DFT results

According to r2SCAN on HSE06 geometries, the Va(O)-La(Hf) complex in zircon-type hafnium silicate (charge -2, spin 1/2, about Cs symmetry, nucleus: O with 1 Si at 1.70 Å and 2 Hf at 2.09 to 2.28 Å, 2.28 Å from the atom with the most spin) has a ¹⁷O quadrupolar coupling constant CQ of -2.29 MHz and a site spin magnetisation (Voronoi-cell integration) of 0.007 electrons.
According to HSE06 ΔSCF on r2SCAN geometries, the C(N)-B(Si) complex in sinoite (disilicon dinitride oxide) (charge 0, atom: B with 1 O at 1.51 Å, 2 N at 1.56 to 1.57 Å and 1 C at 1.62 Å, part of the defect) (remark: such values missed their lab check, which had only other elements) has a B 1s core-level binding energy shift relative to substitutional B on the Si site in charge state -1 of 0.26 eV.
At the rev-vdW-DF2 level, an ordered monolayer of the alcohol C18H38O (R-OH → RO* + ½ H2, R = octadecyl) on bare (111)-oriented rhodium surface (surface density 5.36 molecules per nm², 1 in each cell) (remark: this kind of calculation missed its lab check; such tilts were far too large) shows a tilt angle of the tails relative to the surface normal of 6 degrees.
According to RPBE//rev-vdW-DF2, the loss of one H atom from adsorbed H2O to the Mo(321) surface, leaving OH* and H*, at a chlorine precoverage of 7.2 atoms per nm² (slab cell with a surface area of 1.11 nm²) (remark: not checked against measurements) has an energy change of the surface reaction, each species adsorbed on its own of -1.11 eV.